Simulation summary

* tetragonal indium aluminum phosphide (InAlP$_{2}$) (P$\bar{4}$m2), +3% biaxial strain in the (001) plane: vdW-DF2 energy relative to the unstrained structure 12.68 meV per atom, average in-plane stress (tensile positive) 2.681 GPa
* Pb3CdSe4 (C2/m), -2.25% biaxial strain in the (010) plane, other dimensions held: DFT-LDA energy relative to the unstrained structure 12.48 meV per atom, average in-plane stress (tensile positive) -3.595 GPa
* trigonal rubidium potassium zinc phosphide (RbKZn$_{2}$P$_{2}$) (P$\bar{3}$m1): GGA-PBEsol (remark: doubtful) average ε$_{∞}$ 8.260, directionally averaged long-wavelength refractive index 2.874
* rhombohedral Mg$_{2}$SeTe (R$\bar{3}$m): B3PW91 calculated energy gap 1.63 eV
* SnNb2O6 (C2/c), -2.4% uniaxial strain along [100]: GGA-PBEsol lowest optical phonon frequency at Γ (imaginary shown as negative) 65.50 cm-1, average ε$_{∞}$ 7.019, directionally averaged long-wavelength refractive index 2.649
* AgCuZnSiTe3Se (P1): PET-OMat-S (machine-learned potential) polycrystalline shear wave velocity 1.888 km/s, Debye temperature from elastic constants 208.4 K
* CdGa2S4 (I-4), on the lattice of ZnGa2S4: r²SCAN calculated minimum direct energy gap 2.890 eV; vs observed: unstrained CdGa2S4 (thiogallate, I-4): smallest direct gap = 3.25 eV (300 K, forbidden transition, optical)
* NiCN2 (R-3m), -4.5% biaxial strain in the (0001) plane, other dimensions held: r²SCAN net magnetization 0.00 μ_B/atom
* monoclinic copper gold fluoride (CuAu$_{3}$F$_{8}$) (C2/m): rVV10 volume per atom 14.9 A^3/atom
* tetragonal copper indium telluride (CuInTe$_{2}$) (I$\bar{4}$2d), -1.5% biaxial strain in the (110) plane, other dimensions held: PET-OMAD-S (machine-learned potential) (remark: without LO-TO splitting) highest optical phonon frequency at Γ 196 cm-1
* TiSnPtSe6 (P3m1): HSE06+D3(BJ) B$_{0}$ 49 GPa
* orthorhombic SnSiGe$_{2}$ (Fmm2), +3% biaxial strain in the (010) plane: PET-OMat-S (machine-learned potential) volume per atom 28.4 A^3/atom
* Sr2TiAlO6 (Fm-3m): MACE-MPA-0 (machine-learned potential) B$_{0}$ 152 GPa
* tetragonal barium aluminum telluride (BaAl$_{2}$Te$_{4}$) (I422): AM05 (remark: doubtful: it includes the strain energy of another functional's geometry) formation enthalpy -0.84 eV/atom
* MgZn4Se2Te3 (R3m): GGA-PBEsol (remark: doubtful) average ε$_{∞}$ 7.948, directionally averaged long-wavelength refractive index 2.819
* tetragonal intermetallic Ti$_{2}$Pt$_{2}$InBi (I$\bar{4}$2d): PET-MAD-S 1.6+D3(BJ) (machine-learned potential) volume per atom 20.1 A^3/atom